DFT results

GGA-PBEsol gives SrTe3 (P-421m) a C13 of 21.29 GPa, a C33 of 67.93 GPa, a C44 of 23.00 GPa, a VRH Poisson's ratio of 0.253, an isotropic aggregate VP of 3.218 km/s and a vt (polycrystal) of 1.850 km/s.
HISS gives the Sr-Mg-Ag compound SrMg2Ag2 (I4/mmm, tetragonal) a DOS within ~0.2 eV of EF of 0.489 states/eV per atom.
GGA-PBEsol gives the niobium boride Nb5B6 (Cmmm, orthorhombic) (+1.5% uniaxial strain along [010], other dimensions held) a DOS within ~0.4 eV of EF of 0.295 states/eV per atom, an energy difference ΔE with respect to the unstrained lattice of 3.911 meV per atom and a longitudinal stress in uniaxial tension (+) or compression (−) of 7.958 GPa.
r²SCAN gives BaRu2AsP (I4mm, tetragonal) a unit-cell parameter a of 4.090 angstrom, a length of lattice vector c of 12.37 angstrom, a density of 7.148 g/cm³ and a mean nearest-neighbour distance of 2.559 angstrom.